* calcium platinum antimonide Ca2Pt3Sb in #166, neutral Sb on the Ca site, 24-atom simulation cell, with respect to the elemental phases: r²SCAN defect formation enthalpy ΔHf 1.99 eV
* Ru-Rh compound Ru4Rh5 in #139, neutral O interstitial, Rh-rich environment, 27 atoms per supercell: GGA-PBEsol defect formation enthalpy ΔHf 1.42 eV
* Zr-Cu-Zn compound ZrCu9Zn2 in #12, neutral Zn on the Cu site (site 3 of 3), 36-atom simulation cell, with respect to the elemental phases: HSE (remark: doubtful: it includes the strain energy of another functional's geometry) defect formation enthalpy ΔHf -0.23 eV
* tin chromium telluride SnCr2Te4 in #141, neutral vacancy on the Te sublattice, 28-atom simulation cell, with respect to the elemental phases: r²SCAN defect formation enthalpy ΔHf 1.25 eV